First-principles data

We ran DFT-r2SCAN on HfV2Mn3 (space group P4/mmm) and found that its elastic stiffness C11 is 174 GPa, its elastic stiffness C12 is 29.4 GPa, its elastic stiffness C13 is 49.9 GPa, its elastic stiffness C33 is 181 GPa, its elastic stiffness C44 is 73.2 GPa and its elastic stiffness C66 is 62.3 GPa. When SrBi5O9 (space group P1) is calculated with r2SCAN+rVV10, the elastic stiffness C11 is 81.1 GPa, the elastic stiffness C12 is 48.0 GPa, the elastic stiffness C13 is 43.3 GPa, the elastic stiffness C22 is 120 GPa, the elastic stiffness C23 is 45.1 GPa and the elastic stiffness C33 is 89.8 GPa.